Mg$_{6}$TiNb$_{2}$Pb$_{3}$ (space group C2/m, no. 12) by SevenNet-0 (machine-learned potential) => highest zone-centre vibration of the computed cell 251.8 cm⁻¹, energy of mixing from Mg2TiPb and Mg2NbPb in the P4/mmm structure -3.582 meV/atom
wurtzite InSb, uniaxial [0001] strain of +0.75% by DFT-LDA => lowest optical phonon at the zone centre (negative if imaginary) 30.69 cm⁻¹
ordered Mg$_{0.5}$Zn$_{0.5}$Se$_{0.25}$S$_{0.75}$ (space group C2, no. 5) by GW (G0W0@r2SCAN) => calculated band gap 4.1 eV
ScTa5 (space group Cmmm) by r²SCAN (remark: without LO-TO splitting) => highest zone-center phonon frequency 230 cm⁻¹
MgSn$_{4}$Se$_{5}$ (space group R$\bar{3}$m, no. 166) by DFT-LDA => formation energy -0.5 eV per atom
Sr3Lu4O9 (space group R3) by HSE => calculated band gap 5.0 eV
Sc$_{3}$InO (space group Pm$\bar{3}$m, no. 221) by r²SCAN => lowest optical phonon at the zone centre (negative if imaginary) 153.2 cm⁻¹
NbWVC$_{3}$ (space group Cm, no. 8) by r²SCAN => mean distance from the V site to its 6 nearest neighbours 2.194 Å
Na$_{2}$CuGaF$_{6}$ (space group C2/m, no. 12) by r²SCAN (remark: without LO-TO splitting) => highest zone-center phonon frequency 567 cm⁻¹
TaHf$_{2}$Mo$_{3}$Al$_{2}$ (space group C2, no. 5) by rVV10 => density of states within about 0.2 eV of the Fermi level 1.101 states/eV per atom
MgGa$_{2}$S$_{4}$ (space group P$\bar{4}$2m, no. 111) by PET-OMat-S (machine-learned potential) => lowest optical phonon at the zone centre (negative if imaginary) 96.77 cm⁻¹
SrRuZn (space group P$\bar{6}$m2, no. 187) by PET-OMat-S (machine-learned potential) => shear modulus (Hill average) 21.51 GPa, Young's modulus (Hill average) 57.29 GPa, elastic constant C11 106.7 GPa, elastic constant C12 69.74 GPa, elastic constant C13 37.04 GPa, elastic constant C33 56.93 GPa
MgHgSn2AsP3 (space group P1) by r²SCAN => mean distance from P to its 4 nearest neighbours 2.542 Å
Sc$_{2}$AlN$_{3}$ (space group P$\bar{3}$m1, no. 164), under biaxial strain of +0.8% in the (0001) plane by sX-LDA => calculated band gap 1.2 eV
Au$_{2}$Sn (space group I4/mmm, no. 139) by GGA-PBEsol => bulk modulus 110 GPa
ordered Cu$_{2}$ZnSi$_{0.5}$Ge$_{0.5}$Se$_{2.5}$S$_{1.5}$ (space group P1, no. 1) by PET-OMat-S (machine-learned potential) => shear modulus (Hill average) 29.50 GPa, Young's modulus (Hill average) 76.93 GPa, highest zone-centre vibration of the computed cell 444.6 cm⁻¹, energy of mixing from Cu4Zn2Si2Se5S3 and Cu4Zn2Ge2Se5S3 in the P1 structure -0.563 meV/atom, Poisson's ratio (Hill average) 0.304, longitudinal speed of sound in a polycrystal 4.633 km/s
Rb$_{2}$Cu$_{2}$HfS$_{4}$ (space group C222, no. 21) by HISS+SOC => calculated band gap 3.7 eV
Ti$_{5}$W$_{4}$ (space group P$\bar{3}$m1, no. 164), using the V$_{5}$W$_{4}$ cell parameters by r²SCAN => mean distance to the nearest neighbour 2.588 Å, mean distance from the Ti site to its 8 nearest neighbours 2.664 Å
WNi$_{3}$MgZn (space group I4/mmm, no. 139) by r²SCAN => volume 13 Å³ per atom
LuRuIn5 (space group P4/mmm) by r²SCAN => density 9.013 g/cm³, mean distance to the nearest neighbour 2.867 Å, lattice constant a 4.592 Å, lattice constant c 7.427 Å, mean distance from the Lu site to its 12 nearest neighbours 3.217 Å
CaMgTl$_{2}$I$_{6}$ (space group Pm, no. 6) by rVV10 => lowest optical phonon at the zone centre (negative if imaginary) 22.27 cm⁻¹
Zr$_{2}$MoAu (space group P4/mmm, no. 123) by vdW-DF-cx => formation energy -0.4 eV per atom
TiSi3C4 (space group P3m1), +2.4% uniaxial strain along [0001] by GGA-PBEsol => lowest optical phonon at the zone centre (negative if imaginary) 102.5 cm⁻¹, mean lattice thermal conductivity at 300 K 115.8 W/(m K), lattice thermal conductivity across the c axis at 300 K 153.6 W/(m K), lattice thermal conductivity along the c axis at 300 K 40.39 W/(m K), mean lattice thermal conductivity at 300 K with a single isotope of each element 129.4 W/(m K)
Rb2Ba2BiSb (space group P-4m2), on the lattice of K2Ba2BiSb by HSE => lowest optical phonon at the zone centre (negative if imaginary) 26.14 cm⁻¹
CdInGaSe2Te2 (space group C2), -2.4% uniaxial strain along [001] by r2SCAN+SOC => volume 31 Å³ per atom
NaAgO (space group Cmme, no. 67) by DD-RSH-CAM => calculated smallest direct gap 2.994 eV
CdHOBr (space group P6$_{3}$mc, no. 186), under biaxial strain of +4.5% in the (0001) plane by r²SCAN => static dielectric constant 10
PtNi$_{2}$Al (space group I$\bar{4}$m2, no. 119) by GGA-PBEsol => density of states within about 0.2 eV of the Fermi level 1.204 states/eV per atom, mean Fermi velocity 2.144 10⁵ m/s, spin polarisation near the Fermi level -23.75 %, largest spin moment on one atom 0.167 μB
ordered Ge$_{0.2}$Si$_{0.8}$C (space group Imm2, no. 44) by HSE => calculated band gap 2.2 eV
Mg$_{2}$Zn$_{5}$O$_{7}$ (space group R3m, no. 160) by HISS => calculated band gap 3.7 eV
TaMoCN (space group Imm2) by r2SCAN+rVV10 (remark: doubtful: it includes the strain energy of another functional's geometry) => formation energy -0.8 eV per atom
BaSrCdB2O6 (space group Cm) by SCAN (remark: doubtful: it includes the strain energy of another functional's geometry) => energy of mixing from Ba2CdB2O6 and Sr2CdB2O6 in the C2/m structure 8.411 meV/atom